Computed values

formula	space group	case	functional	remark	work function [eV]	experiment
GeBi2Te4	-	neutral Ge vacancy (V_Ge) in a sheet, with +1% equibiaxial in-plane strain applied to a 28-atom cell	PBE	doubtful	5.19	-
silver	-	(0001)-oriented film, thickness of about 7 Å, with substitution of the outermost Ag by Cu	PBE	-	4.50	-
FeB-type hafnium monosilicide(1 0 0)	-	6.8 Å thick film	LDA	-	2.76	-
AuCuSn2(0 0 1)	Pnnm, No. 58	8.6 Å thick film	PBEsol	-	4.54	-
HfO2	-	(100) film, about 7 Å thick, with Se for the outermost O	PW91	doubtful	3.73	-
Fe4Ni	I4/m	(110) surface, 8.9 Å film	r2SCAN	-	3.92	-
NbWS4	Cm, No. 8	freestanding sheet, 2-layer-thick film	optB88-vdW	-	6.08	-
PtPdGe2(0 1 0)	P21/m, No. 11	3.6 Å thick film	LDA	-	5.10	-
ordered Hf0.5Zr0.5Se1.5Te0.5	Pm, No. 6	freestanding sheet, 2-layer-thick film	PBEsol	-	5.04	-
C49 zirconium disilicide(0 0 1)	-	5.5 Å thick film	PBE	-	4.28	ZrSi2 (Cmcm): work function = 3.8 eV (298 K)
NaAuPb(1 1 0)	Fmmm, No. 69	9.8 Å thick film	r2SCAN+rVV10+SOC	-	3.40	-
MnP-type PdSi	Pnma	(010) surface, 5.2 Å film	PBEsol	-	4.65	-